Simulation summary

Task: estimate the r2SCAN+rVV10 result for La3AlC3 (space group Pmma) (face: (2 1 0)).
Answer: surface energy of the most stable (210) termination 0.94 J/m2 and Φ_(210) (most stable termination) 2.48 eV